Computed values

1. am-InGaZnO4, O atom (bonded to 3 In and 1 Ga; 3.82 Å from the defect) at interstitial H (charge +1; as a hydroxyl; nearest metals Zn at 2.2 Å, Ga at 2.3 Å, In at 2.4 Å, In at 2.6 Å and Zn at 2.7 Å): LAK on r2SCAN geometries (remark: such values missed their lab check; a learned potential made the glass; the sign means little, as η is near 1) quadrupole coupling C_Q of ¹⁷O 1.07 MHz